Compound, Symmetry, System, Theory, Remark, Result
gaseous Cu(OAc), -, -, PBE0-D3(BJ), -, minimum Cu-O distance from the central atom to a ligand 2.041 Å; maximum Cu-O distance between the central atom and its ligands 2.044 Å; intrinsic atomic orbital (IAO) charge of the central Cu atom 0.69 e; QTAIM atomic charge q(Cu) at the central atom 0.68 e
amorphous In-Zn oxide (In:Zn = 5:1), -, "H atom (neighbours In at 1.87 Å (which has 4 O), In at 2.03 Å (5 O); nearest O at 2.63 and 2.63 Å) at interstitial H (charge -1; as H on metal; nearest metals In at 1.9 Å, In at 2.0 Å, In at 2.7 Å, In at 2.9 Å and In at 3.4 Å)", r²SCAN, "such values missed their lab check, which had only other elements; a learned potential made the glass; usually not the lowest form at this charge; includes a lasting rearrangement of the glass", NQCC C_Q for ²H 0.049 MHz; η (EFG) 0.35
a-SiO2 with an OH site density of 4.1 sites/nm², -, "reaction Ru(dmbd)(CO)3 → Ru(dmbd)(CO)2* + CO (Ru(dmbd)(CO)3 = tricarbonyl(2,3-dimethylbutadiene)ruthenium) at a full inhibitor layer of butylphosphonic acid (bound by BuPO3H2 + OH* → PC4H10O3* + H2O; 3.4 per nm²), 1.45 nm² cell", rev-vdW-DF2//r2SCAN+rVV10, "not checked against measurements; from a constrained structure, not a true saddle; one patch of a glass that a learned potential made; the slab has a lower form", E_TS relative to the separated reactants 4.89 eV; activation energy E_a referenced to the adsorbed state 5.56 eV
interstitial H in amorphous Ga-Zn-O with an Ga/Zn atomic ratio of 5/1, -, mean over O sites bonded to 3 Ga, r²SCAN, a learned potential made the glass; not checked against measurements, relative site energy versus the average O site (q = +1) 0.06 eV
gaseous AlOF2, -, name: difluorooxoaluminium, binary-encounter-Bethe (BEB) theory on Hartree-Fock orbitals with an ωB97M-V threshold, not checked against measurements, total electron-impact ionization cross section Q_ion(200 eV) 4.65 Å²; total electron-impact ionization cross section Q_ion(500 eV) 3.05 Å²; total electron-impact ionization cross section Q_ion(1000 eV) 1.94 Å²
Er-substituted anatase TiO2 with 2 Er on the Ti sublattice and 1 vacancy on the O sublattice per 16 f.u., -, "lowest arrangement found, stress-free", GGA-PBEsol, the same calculation in r2SCAN+rVV10 missed its lab check; the rutile cell can't hold a distortion that may lower it; the anatase cell is probably only metastable; these methods wrongly put other TiO2 phases below rutile, ΔE vs. rutile -47.0 meV per formula unit
tetragonal Al3Ti (titanium trialuminide), #139, "freestanding 1.14 nm (112) film, D022 structure, 5 atomic layers, 300 K, current along [1-10]", PBEsol on rescaled r2SCAN geometries, not checked against measurements; functionals differ widely on its moments, ballistic conductance per unit width G/W 5.44 G₀/nm; ballistic conductance per unit cross-sectional area 0.369 ×10¹⁵ S/m²; ballistic conductance per unit area relative to bulk 0.754; ratio of electrical conductivity to that of the bulk for a common constant relaxation time 0.430
amorphous Y2O3 on amorphous SiO2, -, O atom (bonded to 1 Si at 1.59 Å and 1 Y at 2.17 Å with an angle of 139°; 0.5 Å into the amorphous SiO2 from the interface) in a stack, HSE06 ΔSCF, atoms' shifts narrowly missed their lab check; one small model of the interface; includes this model's interface dipole, O 1s XPS peak shift towards higher binding energy from the average position inside the amorphous Y2O3 1.06 eV
cubic Mo (molybdenum), #229, tungsten on the molybdenum sublattice at the γ_us configuration for (112) slip by 1/2[11-1], r²SCAN, not checked against measurements, "ΔE_seg (site adjacent to the fault plane, nearest position, negative = segregation favored) 0.094 eV; E_seg at the most stable site near the fault, negative for binding 0.023 eV"
tetragonal (P42/nmc) Hf0.5Zr0.5O2 co-doped with 12.5 at.% Y and 12.5 at.% Nb (cation basis), -, "stress-free, one quasi-random Hf12Zr12Y4Nb4O64 cell", r2SCAN+rVV10, not checked against measurements, calculated energy gap (counting any defect levels) 3.72 eV
monoclinic HfO2(-111) hydroxylated to 2.3 bridged and 2.3 terminal OH groups/nm², -, "O atom (in C5MoO5; bonded to C, and to Hf of the surface; one of 2 alike) of the adsorbed product of the step Mo(CO)6 → Mo(CO)5* + CO, coverage 0.76 per nm²", HSE06 ΔSCF on r2SCAN+rVV10 geometries, not checked against measurements; the product may have lower forms, core-level O 1s binding-energy shift (relative to O bonded to C in gaseous hexacarbonylmolybdenum) -1.35 eV
the reaction Hf(NH)Cl3* → HfNCl3* + H* on Hf/N-terminated HfN(100), -, -, r2SCAN+rVV10//rev-vdW-DF2, this method puts whole depositions too far uphill; the program warned about an electronic state, reaction energy at infinite separation of the adsorbed species 0.14 eV
ZnTe, F-43m, Ti on Zn's site, DD-RSH-CAM, this method missed its lab check on levels, "no-phonon line energy for electron trapping by the defect in charge state +1 2.12 eV; lattice relaxation energy for electron capture by the +1 charge state 0.21 eV; ⟨ħω⟩ (e⁻ capture, initial q = +1) 21 meV; lower-bound Huang-Rhys factor for capture of an electron by the defect with charge +1 10.0; classical electron capture barrier ΔE_b (initial charge +1) 4.27 eV; PL peak position for radiative electron capture by the +1 charge state 1.90 eV"
"hydroxylated tetragonal SrTiO3(001), SrO-ended, with 3.3 OH that bridge two Sr and 3.3 lattice OH per nm²", -, "etch step *Sr + *OH + HBr(g) → *Sr-Br + H2O(g) (HBr turning OH into H2O, with its Br going to Sr), 1.21 nm² cell", r2SCAN+rVV10, "not checked against measurements; the surface is metastable, as it has a lower form", energy of reaction between the separated reactants and the separated products -1.27 eV; E(adsorbed products) − E(separated reactants) -1.89 eV; E_des of the gaseous product 0.62 eV
a-InGaZnO (In:Ga:Zn = 4:2:3), -, "In atom (bonded to 5 O; 2.78 Å from the defect) at interstitial H (charge -1; as H on metal; nearest metals In at 1.8 Å, Zn at 2.3 Å, In at 2.8 Å, Zn at 3.0 Å and Zn at 3.1 Å)", HSE06 on r2SCAN geometries, "such values missed their lab check, which had only other elements; a learned potential made the glass; usually not the lowest form at this charge", nuclear quadrupole interaction constant C_Q(¹¹⁵In) 124 MHz
the aqueous equilibrium [Al(H2O)6]³⁺ + C4H5NO4²⁻ ⇌ [Al(C4H5NO4)(H2O)3]⁺ + 3 H2O, -, "ligand, in any protonation state: L-aspartate", PBE0-D3(BJ)/SMD//B3LYP-D4 with no outer waters, the same calculation in ωB97M-V/SMD missed its lab check; the method's mean absolute error on like measurements is 8.8 log units, decadic logarithm of the complexation constant at 25 °C 32.5
gaseous CH3CH(CH3)NH2, -, 10 Pa in 100 Pa of N2, unimolecular rate theory on ωB97M-V//PBE0-D3(BJ), this method missed its lab check on main-group rates, log10 of the upper limit to the total single-step unimolecular decomposition rate in s⁻¹ at 100 °C -26.6; log10 of the upper limit to the total single-step unimolecular decomposition rate in s⁻¹ at 200 °C -17.9; log10 of the upper limit to the total single-step unimolecular decomposition rate in s⁻¹ at 300 °C -11.8; log10 of the upper limit to the total single-step unimolecular decomposition rate in s⁻¹ at 400 °C -7.2; minimum possible temperature for the overall single-step unimolecular decomposition rate to reach 0.01 s⁻¹ 565 °C
wurtzite GaN, P63mc, "W on Ga's site, net spin 0 μB at charge +3 and 1 μB at charge +2", DD-r2SCAN, such values missed their lab check, luminescence band width at 0 K for capture of an electron by the defect with charge +3 0.44 eV; emission bandwidth at 0 K for hole capture by a center of charge +2 0.46 eV
monoclinic YAl3N4, #8, "O substituting for N, an ordered alloy, on the 2a site with 2 Al + 2 Y neighbours at a mean 1.99 Å", HSE06, this charge state isn't settled, "shortest O–Al bond length, q = +1 1.87 Å; off-centre displacement of the O atom at charge +1 0.10 Å; shortest O–Al bond length, q = -1 1.73 Å; off-centre displacement of the O atom at charge -1 1.47 Å"
clean Cu(111), -, "reaction Ru(dmbd)(CO)3 → Ru(dmbd)(CO)2* + CO* (Ru(dmbd)(CO)3 = tricarbonyl(2,3-dimethylbutadiene)ruthenium) at a full inhibitor layer of butylphosphonic acid (bound by BuPO3H2 → PC4H10O3* + ½ H2; 5.4 per nm²), 1.48 nm² cell, gas at 10 Pa", transition-state theory on rev-vdW-DF2//r2SCAN+rVV10, "not checked against measurements; a surface atom is drawn up, over an unknown barrier; from a constrained structure, not a true saddle; the inhibitors move aside, over an unknown barrier; with estimated vibrations", log10 of the forward rate constant from the adsorbed state (s⁻¹) at 250 °C -27.0
aqueous oxidation of the Si-Si bond of SiH2(OH)-Si(GeH3)3 (a cluster model of SiGe) by HO2⁻, -, "3 further explicit waters, etchant at 1 mol/L, multistep oxidation", ωB97M-V/SMD//B3LYP-D4, this method missed its lab check; the change with temperature is unreliable, Gibbs energy of activation at 80 °C taken as the largest increase from the reactants or any preceding minimum 29.0 kJ/mol; base-10 logarithm of the per-bond Eyring rate in s⁻¹ at 80 °C and an etchant concentration of 1 mol L⁻¹ 8.6
zinc blende gallium arsenide, #216, "Re substituting for Ga, with the pure elements as reservoirs", r2SCAN with HSE06 band edges, not checked against measurements, formation energy (E_F = E_g/2) 3.12 eV; preferred defect charge q with the electron chemical potential at mid-gap 0.00 e
a-InGaZnO (In:Ga:Zn = 4:1:1), -, "In atom (bonded to 6 O; 3.88 Å from the defect) at an O vacancy (charge +2; the missing O was bonded to 4 In; nearest metals In at 2.3 Å, In at 2.3 Å, In at 2.5 Å, In at 2.6 Å and Ga at 3.7 Å)", r²SCAN, "such values missed their lab check, which had only other elements; a learned potential made the glass", nuclear quadrupole interaction constant C_Q(¹¹⁵In) 271 MHz; η (EFG) 0.15
gaseous TeMe(CF3)⁻, -, "doublet, anion of: methyl(trifluoromethyl)tellurium", ωB97X-D3(BJ), -, Hirshfeld partial charge on tellurium -0.34 e; Hirshfeld charge of the methyl ligand -0.17 e; net charge on the trifluoromethyl ligand from Hirshfeld population analysis -0.49 e; Te Hirshfeld spin population 0.60; Hirshfeld spin on the Me ligand 0.04; CF3 Hirshfeld spin population 0.36
"Cu2O(100) with a bridging OH density of 5.6 nm⁻², as a model of the native oxide on Cu", -, "reaction O-H* + HfCl4 → O-HfCl3* + HCl at a full inhibitor layer of 3-hexyne (bound by hexyne + H* → C6H11*; 2.8 per nm²), less one molecule per cell,, 1.43 nm² cell", optB88-vdW//r2SCAN+rVV10, not checked against measurements; an unconfirmed saddle; other bonds change too, "E_TS relative to the separated reactants -1.04 eV; activation energy E_a referenced to the adsorbed state 0.17 eV; shift of the transition-state energy by the inhibitor, inhibited less uninhibited surface, each at its best site -0.36 eV"
tetragonal SnP (tin monophosphide), #107, "averaged over orientations, single crystal with fully diffuse surfaces", PBEsol + a Boltzmann size-effect model, not checked against measurements; its bulk resistivity comes from a calculation that missed its lab check, "ρ_film (5 nm, 295 K) 33.7 micro-ohm cm; ρ_film (10 nm, 295 K) 23.8 micro-ohm cm; ρ_film (20 nm, 295 K) 18.4 micro-ohm cm; ρ_film (50 nm, 295 K) 15.0 micro-ohm cm"
gas-phase reaction MoO2Br2 + SiH3OH → MoO(OSiH3)(OH)Br2, -, "second reactant: a molecular model of a lone silanol, in its smallest model; surface modeled: silica", transition-state theory with Eckart tunneling on r2SCAN-D4//ωB97X-D3(BJ), not checked against measurements, log10 of the bimolecular rate constant in cm³/(molecule·s) at 100 °C (high-pressure limit) -21.6; log10 of the bimolecular rate constant in cm³/(molecule·s) at 200 °C (high-pressure limit) -20.3; log10 of the bimolecular rate constant in cm³/(molecule·s) at 300 °C (high-pressure limit) -19.4; log10 of the bimolecular rate constant in cm³/(molecule·s) at 400 °C (high-pressure limit) -18.8
aqueous ligand substitution [Zr(OH)4(H2O)2] + H⁺ + Br⁻ → [ZrBr(OH)3(H2O)2] + H2O, -, -, ωB97M-V/SMD//B3LYP-D4 with no outer waters and a literature proton hydration energy, "not checked against measurements, and ωB97M-V/SMD's mean absolute error on binding constants is 8.1 log units", log K_eq at 25 °C 5.8; ΔG°_rxn(25 °C) -33.2 kJ/mol
orthorhombic (Pca2_1) Hf0.5Zr0.5O2(001) ferroelectric capacitor with Mo-terminated MoN(0001) electrodes at zero bias, -, "8 cation planes thick, ordered alloy, NiAs-type MoN strained to fit the film, abrupt single-domain model, polarization counted from cubic fluorite, planes counted from the interface that the polarization points away from", r2SCAN+rVV10, not checked against measurements; the electrode is strained by up to 8.1%, Bader charge averaged over the cations in cation plane 1 2.49 e; Bader charge averaged over the cations in cation plane 2 2.67 e; Bader charge averaged over the cations in cation plane 3 2.67 e; Bader charge averaged over the cations in cation plane 4 2.67 e; Bader charge averaged over the cations in cation plane 5 2.67 e; Bader charge averaged over the cations in cation plane 6 2.67 e
dissociation of adsorbed CH3C(CH2)(CH3)N into adsorbed CH3C(CH3)N and CH2 on the Al-terminated Al3Ta(110) surface, -, -, rev-vdW-DF2, this method missed its lab check, forward activation barrier from the adsorbed reactant 0.94 eV
oxygen vacancy near the a-La2O3/a-HfO2 interface, -, "0.5 Å into the amorphous La2O3 from interface 1, total charge +1, reaction: H in the O vacancy → the vacancy + H on a nearby anion", HISS + transition-state theory with a kT/h prefactor, one path at one site in one model; not checked against measurements, "log10(k_f/s⁻¹) with zero-point energy correction at 125 °C -28.9; log10(k_f/s⁻¹) with zero-point energy correction at 400 °C -11.6; log10 k_r (s⁻¹, ZPE-corrected, T = 125 °C) 7.3; log10 k_r (s⁻¹, ZPE-corrected, T = 400 °C) 9.8"
"polar orthorhombic (Pca21) Hf0.5Zr0.5O2 with Al on 6.25% of the cation sites, Sc on 6.25% of the cation sites and compensating vacancies on 3.12% of the O sites", -, "stress-free, one quasi-random Hf14Zr14Al2Sc2O62 cell, uniform polarization reversal through the tetragonal structure", r2SCAN+rVV10, a more distorted form of the stress-free polar phase is lower, cell volume per cation at the saddle point 33.21 Å3; calculated energy gap (at the transition state) 4.04 eV